Q: What does PBEsol give for BiAgCaSr [F-43m, #216]?
A: The ΔH_f is -0.62 eV atom⁻¹.

Q: What does PBEsol give for Rb4AuBr2Cl [P2/m]?
A: The ΔH_f is -1.43 eV atom⁻¹.

Task: estimate the PBEsol result for SnCu2Ni [Amm2, #38].
Answer: bulk elastic modulus 150 GPa

Q: What does MACE-MPA-0 (machine-learned potential) give for Fe3Ir3CrV [P-6m2, #187] (remark: without LO-TO splitting)?
A: The top zone-centre optical mode is 246 1/cm.

Task: estimate the r2SCAN result for Al4InSb5 [Imm2, #44].
Answer: volume per atom 30.5 A^3/atom

Q: What does PET-OMat-S (machine-learned potential) give for Zr2ScN3 [P-3m1, #164] (remark: without LO-TO splitting)?
A: The top zone-centre optical mode is 529 1/cm.

Task: estimate the PBEsol+SOC result for VRb2Cl3F [Immm, #71] (remark: not the ground state).
Answer: maximum local spin moment 2.616 Bohr magnetons and maximum on-site orbital magnetic moment (absolute value) 0.050 Bohr magnetons

Task: estimate the MACE-MPA-0 (machine-learned potential) result for PdPtNi2GeSi [P4mm] (-0.8% uniaxial strain along [110]).
Answer: volume per atom 13.3 A^3/atom

As measured, MgTe (phase not stated) at ambient pressure has a band gap of 3.5 eV (approximate).
Q: What does HSE06 give for MgTe [R3m, #160] (under an applied pressure of 1.5 GPa)?
A: The calculated E_g is 3.46 eV.

Task: estimate the PBEsol result for IrCuGa4 [P4/mmm].
Answer: wavenumber of the lowest-lying optical phonon at the Brillouin zone centre (negative if imaginary) 81.32 1/cm

Task: estimate the PET-OMat-S (machine-learned potential) result for In2Au2Co [P3m1, #156].
Answer: stiffness matrix element C44 32.90 GPa, Poisson's ratio (Hill) 0.381, longitudinal sound speed in the polycrystalline material 3.152 km s⁻¹, transverse elastic wave velocity in the polycrystal 1.384 km s⁻¹ and θ_D^el 172.4 K

Q: What does r2SCAN give for ZnLiCsTe2 [I-4m2, #119] (remark: without LO-TO splitting)?
A: The top zone-centre optical mode is 328 1/cm.